{"compound": "InGaZnO4 (space group R3m) with 4% Zr substitution on the In sublattice (4.9×10²⁰ cm⁻³)", "system": "crystal with Ga and Zn in separate layers, periodic array of neutral dopants, at the undoped r2SCAN lattice, no spin-orbit coupling", "method": "TASK on r2SCAN geometries", "remark": "not checked against measurements", "Fermi level above the conduction band edge (undoped host with as many electrons in rigid bands) [eV]": 0.714, "density of states at the Fermi level (undoped host with as many electrons in rigid bands) [per eV per cm³]": 1.2e+21}
{"compound": "Br-substituted ZnTe (F-43m, Te-site dopant fraction 6.25%, dopant concentration 1.1×10²¹ cm⁻³)", "system": "periodic array of neutral dopants, at the undoped r2SCAN+rVV10 lattice, no spin-orbit coupling", "method": "TASK on r2SCAN geometries", "remark": "not checked against measurements; the band is ill-defined at some k-points; the Fermi level is uncertain; the sampled k-points may miss some valleys", "Fermi level above the conduction band edge [eV]": 0.643}
{"compound": "InAlP2 (P-4m2) with 1.56% S substitution for P (3.4×10²⁰ cm⁻³)", "system": "ordered alloy, periodic array of neutral dopants, at the undoped r2SCAN lattice, no spin-orbit coupling", "method": "r2SCAN meta-GGA", "remark": "not checked against measurements; the sampled k-points may miss some valleys", "Fermi level above the conduction band edge [eV]": 0.175}
{"compound": "Mo-substituted ZnO (P63mc, Zn-site dopant fraction 6.25%, dopant concentration 2.6×10²¹ cm⁻³)", "system": "periodic array of neutral dopants, at the undoped r2SCAN lattice, site symmetry m, no spin-orbit coupling", "method": "HSE06 on r2SCAN geometries", "remark": "not checked against measurements; another form is close in energy, and other methods may prefer it", "Fermi level above the conduction band edge (undoped host with as many electrons in rigid bands) [eV]": 1.760, "density of states at the Fermi level (undoped host with as many electrons in rigid bands) [per eV per cm³]": 3.1e+21}
{"compound": "Te-substituted InGaZnO4 (R3m, 11.1% of the In sublattice, 1.4×10²¹ cm⁻³)", "system": "crystal with Ga and Zn in separate layers, periodic array of neutral dopants, at the undoped r2SCAN lattice, site symmetry m, no spin-orbit coupling", "method": "TASK on r2SCAN geometries", "remark": "not checked against measurements; another form is close in energy, and other methods may prefer it", "Fermi level above the conduction band edge [eV]": 1.023}
{"compound": "tellurium-doped AlP (F-43m) with a dopant concentration of 3.8×10²⁰ atoms/cm³ (1.56% of the phosphorus replaced)", "system": "periodic array of neutral dopants, at the undoped r2SCAN lattice, no spin-orbit coupling", "method": "HSE06 on r2SCAN geometries", "remark": "not checked against measurements", "Fermi level above the conduction band edge (undoped host with as many electrons in jellium) [eV]": 0.245}
{"compound": "indium-doped CdTe (F-43m) with a dopant concentration of 2.3×10²⁰ atoms/cm³ (1.56% of the cadmium replaced)", "system": "periodic array of neutral dopants, at the undoped r2SCAN+rVV10 lattice, no spin-orbit coupling", "method": "r2SCAN meta-GGA", "remark": "not checked against measurements", "Fermi level above the conduction band edge (undoped host with as many electrons in rigid bands) [eV]": 0.777, "density of states at the Fermi level (undoped host with as many electrons in rigid bands) [per eV per cm³]": 7.1e+20}
{"compound": "rutile GeO2 (P42/mnm) doped with W on 6.25% of the Ge sites (2.2×10²¹ cm⁻³)", "system": "periodic array of neutral dopants, at the undoped r2SCAN lattice, site symmetry mmm, no spin-orbit coupling", "method": "r2SCAN meta-GGA", "remark": "not checked against measurements; another form is close in energy, and other methods may prefer it; dopant states pin the Fermi level, so the carrier count is an estimate", "Fermi level above the conduction band edge (undoped host with as many electrons in rigid bands) [eV]": 0.168, "density of states at the Fermi level (undoped host with as many electrons in rigid bands) [per eV per cm³]": 4.2e+20}
{"compound": "AlP (F-43m) with Se on 1.56% of the P sites (3.8×10²⁰ cm⁻³)", "system": "periodic array of neutral dopants, at the undoped r2SCAN lattice, no spin-orbit coupling", "method": "LAK on r2SCAN geometries", "remark": "not checked against measurements", "Fermi level above the conduction band edge [eV]": 0.204}
{"compound": "selenium-doped GaP (F-43m) with a dopant concentration of 3.9×10²⁰ atoms/cm³ (1.56% of the phosphorus replaced)", "system": "periodic array of neutral dopants, at the undoped r2SCAN lattice, no spin-orbit coupling", "method": "LAK on r2SCAN geometries", "remark": "not checked against measurements; the sampled k-points may miss some valleys", "Fermi level above the conduction band edge [eV]": 0.132}